Computed values

With r2SCAN + spin-orbit coupling, we obtain for Li3As (P6_3/mmc, #194) (remark: The undoped crystal's own electrons and holes change the coefficient by 10 μV/K or more up to 10¹⁸ per cm³ at 900 K, and the second set's often at heavier doping and lower temperature too. Those values hang on the gap, and on giving electrons and holes the same relaxation time. r2SCAN usually makes a gap too narrow. HSE06 gives these bands a gap of 1.08 eV) a ratio of a-axis electrical conductivity to relaxation time at 600 K without doping of 0.00041 ×10¹⁸ per Ω m s, a ratio of a-axis electrical conductivity to relaxation time at 900 K without doping of 0.018 ×10¹⁸ per Ω m s, a relaxation-time-normalized electrical conductivity of the undoped crystal parallel to the c axis at 600 K of 0.00043 ×10¹⁸ per Ω m s and a relaxation-time-normalized electrical conductivity of the undoped crystal parallel to the c axis at 900 K of 0.019 ×10¹⁸ per Ω m s.
Calculations on Bi4GeS7 (Cm, #8) with r2SCAN + spin-orbit coupling (remark: The undoped crystal's own electrons and holes change the coefficient by 10 μV/K or more up to 10¹⁹ per cm³ at 600 K and up to 10²⁰ at 900 K, and the second set's often at heavier doping and lower temperature too. Those values, of which some even have their sign reversed, hang on the gap, and on giving electrons and holes the same relaxation time. r2SCAN usually makes a gap too narrow. HSE06 gives these bands a gap of 0.56 eV) yield an intrinsic σ/τ at 300 K of 0.0040 ×10¹⁸ per Ω m s, an intrinsic σ/τ at 600 K of 0.27 ×10¹⁸ per Ω m s and an intrinsic σ/τ at 900 K of 1.3 ×10¹⁸ per Ω m s.
Calculations on In6Se7 (P21/m) with r2SCAN + spin-orbit coupling (remark: The undoped crystal's own electrons and holes change the coefficient by 10 μV/K or more up to 10¹⁹ per cm³ at 300 K, up to 10¹⁹ at 600 K and up to 10²⁰ at 900 K, and the second set's often at heavier doping and lower temperature too. Those values, of which some even have their sign reversed, hang on the gap, and on giving electrons and holes the same relaxation time. r2SCAN usually makes a gap too narrow. HSE06 gives these bands a gap of 0.30 eV) yield an undoped electrical conductivity over relaxation time along the best-conducting direction at 300 K of 0.28 ×10¹⁸ per Ω m s, an undoped electrical conductivity over relaxation time along the best-conducting direction at 600 K of 1.3 ×10¹⁸ per Ω m s, an undoped electrical conductivity over relaxation time along the best-conducting direction at 900 K of 3.1 ×10¹⁸ per Ω m s, an undoped conductivity-to-relaxation-time ratio in the second most conductive principal direction at 300 K of 0.25 ×10¹⁸ per Ω m s, an undoped conductivity-to-relaxation-time ratio in the second most conductive principal direction at 600 K of 1.3 ×10¹⁸ per Ω m s and an undoped conductivity-to-relaxation-time ratio in the second most conductive principal direction at 900 K of 2.8 ×10¹⁸ per Ω m s.
With r2SCAN + spin-orbit coupling, we obtain for Cs2Pd3Se4 (Fmmm, #69) (remark: The undoped crystal's own electrons and holes change the coefficient by 10 μV/K or more up to 10¹⁸ per cm³ at 900 K, and the second set's often at heavier doping and lower temperature too. Those values hang on the gap, and on giving electrons and holes the same relaxation time. r2SCAN usually makes a gap too narrow. HSE06 gives these bands a gap of 1.80 eV) an intrinsic σ/τ at 600 K of 0.00013 ×10¹⁸ per Ω m s and an intrinsic σ/τ at 900 K of 0.010 ×10¹⁸ per Ω m s.
Calculations on CrP2 (C2/m, #12) with r2SCAN + spin-orbit coupling (remark: The undoped crystal's own electrons and holes change the coefficient by 10 μV/K or more up to 10²¹ per cm³ at 300 K, up to 10²¹ at 600 K and up to 10²¹ at 900 K, and the second set's often at heavier doping and lower temperature too. Those values hang on the overlap, and on giving electrons and holes the same relaxation time. r2SCAN can close a real gap. HSE06 gives these bands no gap) yield an undoped conductivity-to-relaxation-time ratio in the third most conductive principal direction at 300 K of 47 ×10¹⁸ per Ω m s, an undoped conductivity-to-relaxation-time ratio in the third most conductive principal direction at 600 K of 46 ×10¹⁸ per Ω m s and an undoped conductivity-to-relaxation-time ratio in the third most conductive principal direction at 900 K of 47 ×10¹⁸ per Ω m s.
Calculations on CuInTeS (R3m, #160) with r2SCAN + spin-orbit coupling (remark: The undoped crystal's own electrons and holes change the coefficient by 10 μV/K or more up to 10²¹ per cm³ at 300 K, up to 10²¹ at 600 K and up to 10²¹ at 900 K, and the second set's often at heavier doping and lower temperature too. Those values, of which some even have their sign reversed, hang on the overlap, and on giving electrons and holes the same relaxation time. r2SCAN can close a real gap. HSE06 gives these bands no gap) yield a ratio of a-axis electrical conductivity to relaxation time at 300 K without doping of 55 ×10¹⁸ per Ω m s, a ratio of a-axis electrical conductivity to relaxation time at 600 K without doping of 58 ×10¹⁸ per Ω m s, a ratio of a-axis electrical conductivity to relaxation time at 900 K without doping of 65 ×10¹⁸ per Ω m s, a relaxation-time-normalized electrical conductivity of the undoped crystal parallel to the c axis at 300 K of 28 ×10¹⁸ per Ω m s, a relaxation-time-normalized electrical conductivity of the undoped crystal parallel to the c axis at 600 K of 31 ×10¹⁸ per Ω m s and a relaxation-time-normalized electrical conductivity of the undoped crystal parallel to the c axis at 900 K of 35 ×10¹⁸ per Ω m s.
With r2SCAN + spin-orbit coupling, we obtain for lapieite (CuNiSbS3) (remark: The undoped crystal's own electrons and holes change the coefficient by 10 μV/K or more up to 10¹⁹ per cm³ at 600 K and up to 10²⁰ at 900 K, and the second set's often at heavier doping and lower temperature too. Those values hang on the gap, and on giving electrons and holes the same relaxation time. r2SCAN usually makes a gap too narrow. HSE06 gives these bands a gap of 1.39 eV) an intrinsic σ/τ at 300 K of 0.00026 ×10¹⁸ per Ω m s, an intrinsic σ/τ at 600 K of 0.091 ×10¹⁸ per Ω m s and an intrinsic σ/τ at 900 K of 0.77 ×10¹⁸ per Ω m s.
Calculations on tetragonal Bi4Ti3O12 with r2SCAN + spin-orbit coupling yield an intrinsic σ/τ at 900 K of 0.00031 ×10¹⁸ per Ω m s.
With r2SCAN + spin-orbit coupling, we obtain for SrLuCuS3 (Cmcm) an intrinsic σ/τ at 900 K of 0.00044 ×10¹⁸ per Ω m s.
With r2SCAN + spin-orbit coupling, we obtain for LaTe2 (P4/nmm, #129) (remark: The undoped crystal's own electrons and holes change the coefficient by 10 μV/K or more up to 10²⁰ per cm³ at 300 K, up to 10²¹ at 600 K and up to 10²¹ at 900 K, and the second set's often at heavier doping and lower temperature too. Those values hang on the overlap, and on giving electrons and holes the same relaxation time. r2SCAN can close a real gap) an intrinsic σ/τ at 300 K of 410 ×10¹⁸ per Ω m s, an intrinsic σ/τ at 600 K of 410 ×10¹⁸ per Ω m s and an intrinsic σ/τ at 900 K of 410 ×10¹⁸ per Ω m s.
With HSE06 + spin-orbit coupling, we obtain for IrBi2 (P21/c) an undoped electrical conductivity over relaxation time along the best-conducting direction at 300 K of 0.46 ×10¹⁸ per Ω m s, an undoped electrical conductivity over relaxation time along the best-conducting direction at 600 K of 2.5 ×10¹⁸ per Ω m s, an undoped electrical conductivity over relaxation time along the best-conducting direction at 900 K of 6.5 ×10¹⁸ per Ω m s, an undoped conductivity-to-relaxation-time ratio in the second most conductive principal direction at 300 K of 0.43 ×10¹⁸ per Ω m s, an undoped conductivity-to-relaxation-time ratio in the second most conductive principal direction at 600 K of 2.4 ×10¹⁸ per Ω m s and an undoped conductivity-to-relaxation-time ratio in the second most conductive principal direction at 900 K of 6.5 ×10¹⁸ per Ω m s.
With HSE06 + spin-orbit coupling, we obtain for AgZn2InTe4 (I-42m, #121) a ratio of a-axis electrical conductivity to relaxation time at 900 K without doping of 0.0013 ×10¹⁸ per Ω m s and a relaxation-time-normalized electrical conductivity of the undoped crystal parallel to the c axis at 900 K of 0.0012 ×10¹⁸ per Ω m s.
Calculations on Rb2Te5 (C2/m, #12) with r2SCAN + spin-orbit coupling (remark: The undoped crystal's own electrons and holes change the coefficient by 10 μV/K or more up to 10¹⁸ per cm³ at 600 K and up to 10¹⁹ at 900 K, and the second set's often at heavier doping and lower temperature too. Those values, of which some even have their sign reversed, hang on the gap, and on giving electrons and holes the same relaxation time. r2SCAN usually makes a gap too narrow. HSE06 gives these bands a gap of 0.76 eV) yield an undoped conductivity-to-relaxation-time ratio in the third most conductive principal direction at 300 K of 0.00016 ×10¹⁸ per Ω m s, an undoped conductivity-to-relaxation-time ratio in the third most conductive principal direction at 600 K of 0.034 ×10¹⁸ per Ω m s and an undoped conductivity-to-relaxation-time ratio in the third most conductive principal direction at 900 K of 0.25 ×10¹⁸ per Ω m s.
With r2SCAN + spin-orbit coupling, we obtain for RbAg3S2 (C2/m, #12) (remark: The undoped crystal's own electrons and holes change the coefficient by 10 μV/K or more up to 10¹⁸ per cm³ at 600 K and up to 10¹⁹ at 900 K, and the second set's often at heavier doping and lower temperature too. Those values, of which some even have their sign reversed, hang on the gap, and on giving electrons and holes the same relaxation time. r2SCAN usually makes a gap too narrow. HSE06 gives these bands a gap of 1.15 eV) an intrinsic σ/τ at 300 K of 2.6e-05 ×10¹⁸ per Ω m s, an intrinsic σ/τ at 600 K of 0.020 ×10¹⁸ per Ω m s and an intrinsic σ/τ at 900 K of 0.22 ×10¹⁸ per Ω m s.
With r2SCAN + spin-orbit coupling, we obtain for CuAlSnS4 (Imma, #74) (remark: The undoped crystal's own electrons and holes change the coefficient by 10 μV/K or more up to 10¹⁸ per cm³ at 600 K and up to 10¹⁹ at 900 K, and the second set's often at heavier doping and lower temperature too. Those values, of which some even have their sign reversed, hang on the gap, and on giving electrons and holes the same relaxation time. r2SCAN usually makes a gap too narrow. HSE06 gives these bands a gap of 1.46 eV) an intrinsic σ/τ at 600 K of 0.0046 ×10¹⁸ per Ω m s and an intrinsic σ/τ at 900 K of 0.12 ×10¹⁸ per Ω m s.
With r2SCAN + spin-orbit coupling, we obtain for SrPd (Cmcm, #63) (remark: The undoped crystal's own electrons and holes change the coefficient by 10 μV/K or more up to 10²¹ per cm³ at 300 K, up to 10²¹ at 600 K and up to 10²¹ at 900 K, and the second set's often at heavier doping and lower temperature too. Those values, of which some even have their sign reversed, hang on the overlap, and on giving electrons and holes the same relaxation time) an intrinsic σ/τ at 300 K of 69 ×10¹⁸ per Ω m s, an intrinsic σ/τ at 600 K of 88 ×10¹⁸ per Ω m s and an intrinsic σ/τ at 900 K of 110 ×10¹⁸ per Ω m s.